Calculated properties

[r2SCAN] monoclinic HfO2(001) sandwiched between TaN(001) electrodes, Hf atom (bonded to 6 O at 2.02 to 2.64 Å and 1 N at 2.23 Å; 2.5 Å into the monoclinic HfO2(001) from the electrode's outer plane) in a stack (remark: one small model of the interface; the stack has a lower, rebuilt form): Bader charge on Hf in the ground state = 2.65 e, change in the atom's electron count on creating its core hole, for bands within about 1 eV of the Fermi level = 0.58
[r2SCAN-D4/SMD//B3LYP-D4 with no outer waters] the aqueous equilibrium [SnCl3]⁻ + Cl⁻ ⇌ [SnCl4]²⁻ (remark: the same calculation in ωB97M-V/SMD missed its lab check; the method's mean absolute error on like measurements is 8.8 log units): log K for binding at 25 °C = -1.8
[PBE0-D3(BJ)//ωB97X-D3(BJ)] the gas-phase dissociative ionization e⁻ + Se(iPr)2 → Se(iPr) + iPr⁺ + 2 e⁻ (remark: not checked against measurements): reaction threshold energy from thermochemistry at 0 K = 9.83 eV
[HSE06 on r2SCAN geometries] amorphous indium gallium zinc oxide with an atomic ratio of In:Ga:Zn = 2:2:1, O atom (bonded to 3 In and 1 Ga; 3.38 Å from the defect) at interstitial H (charge -1; as H on metal; nearest metals Zn at 1.9 Å, In at 1.9 Å, In at 2.1 Å, In at 3.2 Å and In at 3.3 Å) (remark: such values missed their lab check; a learned potential made the glass; usually not the lowest form at this charge): C_Q(¹⁷O) = -1.42 MHz
[HSE06 on r2SCAN geometries] ZnO (P63mc) with Si on 2.08% of the Zn sites (8.8×10²⁰ cm⁻³), periodic array of neutral dopants, at the undoped r2SCAN lattice, no spin-orbit coupling (remark: not checked against measurements): height of the Fermi level above the conduction band bottom = 1.490 eV
[transition-state theory on RPBE//r2SCAN+rVV10] amorphous SiO2 surface with an OH density of 4.1 nm⁻², reaction O-H* + SiMe3(OEt) → O-SiMe3* + EtOH (first ligand exchange), 1.45 nm² simulation cell (remark: r2SCAN+rVV10 missed its lab check on barriers; one patch of a glass that a learned potential made): log10 of the surface reaction rate constant in s⁻¹, starting from the adsorbed state, at 100 °C = -11.5
[binary-encounter-Bethe (BEB) theory on Hartree-Fock orbitals with an ωB97M-V threshold] gaseous TaCl5(NCMe), name: (acetonitrile)pentachlorotantalum (remark: not checked against measurements; its ionization threshold is unsure; Hartree-Fock's electronic state may differ from DFT's): total cross section for ionization by electron impact at 12 eV = 0.238 Å², total cross section for ionization by electron impact at 15 eV = 2.71 Å², total cross section for ionization by electron impact at 20 eV = 8.57 Å², total cross section for ionization by electron impact at 30 eV = 16.7 Å², total cross section for ionization by electron impact at 50 eV = 23.4 Å², total cross section for ionization by electron impact at 70 eV = 24.7 Å²
[ωB97X-D3(BJ)] gas-phase W(CO)5 + NH3 → WH(NH2)(CO)5 oxidative addition transition state, on the singlet surface: magnitude of ν_imag = 1037 1/cm, r(C–H) for the extra bond linking the two reactants = 1.90 angstrom, C-H MBO (additional reactant–reactant bond) = 0.13, Hirshfeld charge of the first reactant fragment = 0.11 e
[r2SCAN] fluorine substituting for oxygen in amorphous indium gallium zinc oxide (In:Ga:Zn = 2:3:1), O site, d(Ga–O) = 1.84, 1.85 Å and d(In–O) = 2.16 Å in the defect-free cell (remark: a learned potential made the glass; not checked against measurements; one site in one model; the ion has left its site, so it's more like an interstitial near a neutral vacancy): (-/+) thermodynamic transition level below the conduction band edge = -0.73 eV
[rev-vdW-DF2] In-doped Cu(100) (one substitutional In in the topmost layer): In z-coordinate relative to the top atoms of the clean slab (positive towards vacuum) = 0.57 angstrom, off-site relaxation distance of indium = 0.57 angstrom, In–Cu nearest-neighbour distance = 2.65 angstrom, q_Bader(In) = 0.32 e, maximum host-atom displacement = 0.05 angstrom
[r2SCAN+rVV10] (Be, Ge)-codoped w-AlN with Be on 8.33% and Ge on 8.33% of cation sites, fully relaxed Al40Be4Ge4N48 supercell, one special quasi-random structure: volume per cation site = 20.42 Å^3, c-to-a ratio = 1.604, mean dimensionless internal parameter, u = 0.3814
[r2SCAN+rVV10] an uncharged 180° domain wall in an NbOI2-type monolayer of NbOI2, at +2% strain along the metal-oxygen chain axis with the other axis held, started between two pairs of chains, two walls per 4 cells (remark: not checked against measurements; the wall may be at a saddle, and functionals differ widely): domain wall formation energy (< 0 when stripe domains are lower in energy) = 0.39 meV/Å, wall width (from the steepest gradient between rows) = 4.4 Å, max. polar off-centering between DWs divided by the monodomain value = 1
[optB88-vdW//rev-vdW-DF2] Ru(C2H5)Cl(CO)3* + H* -> RuCl(CO)3* + C2H6* on Ru (0001) (remark: the same calculation in rev-vdW-DF2 missed its lab check; a ligand is bound by another atom than usual): barrier height from the separately adsorbed reactants = 1.16 eV
[r2SCAN on PBEsol geometries] cubic nickel monoaluminide (Pm-3m), randomly placed interstitial H atoms, defect-to-lattice-site ratio 11.8:100: approx. Ni share of PDOS(E_F) = 90 %, approx. Al share of PDOS(E_F) = 9 %, approx. H share of PDOS(E_F) = 0.0 %
[LAK on r2SCAN geometries] amorphous indium gallium zinc oxide with an atomic ratio of In:Ga:Zn = 1:3:2, Zn atom (bonded to 4 O at 1.88 to 2.07 Å), defect-free quenched configuration #1 (remark: such values missed their lab check; a learned potential made the glass): ⁶⁷Zn quadrupole coupling C_Q (eQV_zz/h) = -22.6 MHz
[RPBE on r2SCAN+rVV10 geometries] lone In atom on a substrate-free pristine 1T-TiS2 single layer (remark: the same calculation in r2SCAN+rVV10 missed its lab check): E_bind at the most favourable binding site, free-atom reference, positive when bound = 2.38 eV, relative energy of the permeation transition state (reference: isolated atom) = 2.09 eV
[r2SCAN+rVV10] hydroxylated MgO(111), with 13.1 bridging OH per nm², band of the antisymmetric C-H stretch of CH3 bonded to Si (6 modes per cell) at the reacting site after the step O-H* + SiMe3(NMe2) → O-SiMe3* + HNMe2, slab model with a cell area of 0.9 nm² (remark: the product may have lower forms): average bond length for the stretching mode = 1.096 angstrom, longitudinal Cartesian force constant between the bonded atoms = 29.6 eV/Å²
[transition-state theory on optB88-vdW//r2SCAN+rVV10 (no better than guessing on published processes)] bare Ru(0001) versus amorphous SiO2 with 4.1 OH per nm², initial uptake of tricarbonyl(trimethylenemethane)ruthenium after the inhibitor 3-hexyne (100 Pa; a layer with a one-molecule gap in each cell wherever it stays), precursor at 10 Pa (remark: r2SCAN+rVV10 missed its lab check on sticking probabilities; first steps on ideal surfaces, not a film's selectivity; one patch of a glass that a learned potential made; the reference surface relaxed to a lower form; the slab has a lower form; this approach missed its lab check on selectivity; uptake on Ru(0001) is rough): decadic logarithm of the uptake rate ratio r(Ru(0001))/r(SiO2) at 150 °C = -10.5
[harmonic transition-state theory on rev-vdW-DF2] SiH3SiH(ads) → SiH3(ads) + SiH(ads) on Mo5Si3(110) with Si termination (remark: this method missed its lab check on barriers; the saddle is mainly another motion than the bond's breaking): base-10 logarithm of the forward reaction rate constant in s⁻¹ at 200 °C = 8.3, base-10 logarithm of the forward reaction rate constant in s⁻¹ at 300 °C = 9.2, base-10 logarithm of the forward reaction rate constant in s⁻¹ at 400 °C = 9.7, 300 °C reverse rate constant per site at unit coverages, log10(k/s⁻¹) = 3.7
[HSE06] interstitial H near the interface of pseudomorphic Al0.5Ga0.5N on GaN(0001), 2.4 Å into the Al0.5Ga0.5N from interface 1, the Ga face, (0001), of GaN against Al0.5Ga0.5N, bonded to 1 N at charge +1, bonded to 2 Al + 1 Ga at charge -1 (remark: one site in one model): total spin moment in charge state -1 = 0.00 μB, length of the shortest bond formed by the H atom, with Al, charge state -1 = 1.764 angstrom, IAO atomic charge of H for the defect in charge state -1 = -0.29 e
[ωB97M-V/SMD//B3LYP-D4 with 12 explicit outer waters] dissociation of [Rh(H2O)6]³⁺ into [Rh(OH)(H2O)5]²⁺ and H⁺ in water (remark: this method missed its lab check; the method's mean absolute error on like measurements is 1.6 log units): dissociation constant (pKa, 25 °C) = 0.8, standard Gibbs free energy change for the reaction at 25 °C = 4.7 kJ mol⁻¹
[ωB97X-D3(BJ)] gaseous NbBr2, name: niobium dibromide: Hirshfeld partial charge on niobium = 0.43 e, Hirshfeld (stockholder) charge of each Br atom = -0.21 e, integrated spin density on the Nb atom (Hirshfeld partitioning) = 2.94, Hirshfeld atomic spin population of each Br = 0.03
[a collision-limit estimate on ωB97M(2)//PBE0-D3(BJ)] the gas-phase reaction HfF4(NHMe2) → HfF4 + HNMe2 (remark: not checked against measurements): log10 of the upper limit to the high-pressure-limit rate constant (s⁻¹) at 200 °C = 4.8, log10 of the upper limit to the high-pressure-limit rate constant (s⁻¹) at 300 °C = 7.1, log10 of the upper limit to the high-pressure-limit rate constant (s⁻¹) at 400 °C = 8.7
[PW6B95-D3(BJ)//ωB97X-D3(BJ)] the product complex of the gas-phase silylation ZrF4 + SiH4 → Zr(SiH3)F3 + HF, singlet (remark: not checked against measurements): ΔH(298 K) relative to separated reactants = 182.8 kJ mol⁻¹